DFT results

| crystal | system | theory | remark | defect-induced band shift relative to the Fermi level in cation plane 1 [eV] | defect-induced band shift relative to the Fermi level in cation plane 2 [eV] | defect-induced band shift relative to the Fermi level in cation plane 3 [eV] | defect-induced band shift relative to the Fermi level in cation plane 4 [eV] | defect-induced band shift relative to the Fermi level in cation plane 5 [eV] | defect-induced band shift relative to the Fermi level in cation plane 6 [eV] |
|---|---|---|---|---|---|---|---|---|---|
| short-circuited TiN(111)/Pca2_1-Hf0.5Zr0.5O2(001)/TiN(111) heterostructure with each electrode terminated by its Ti plane | 8 cation planes thick, ordered alloy, rock-salt TiN strained to fit the film, abrupt single-domain model, polarization counted from cubic fluorite, polarized from bottom to top, with one O vacancy between cation planes 2 and 3 from the bottom, on a site that is threefold in the bulk, one per 79 Å², neutral cell, planes counted from the interface that the polarization points away from | r²SCAN+rVV10 | not checked against measurements; the film became distorted at an interface | 0.00 | 0.03 | 0.09 | 0.06 | 0.03 | 0.01 |